Compound & System & Method & Transition level above valence band (+2/+1) [eV] & Transition level below conduction band (+2/+1) [eV] \\
\hline
m-HfO2 & Os dopant on a Hf site, net spin 2 μB at charge +2 and 3 μB at charge +1 & HSE06 & 1.35 & 4.37 \\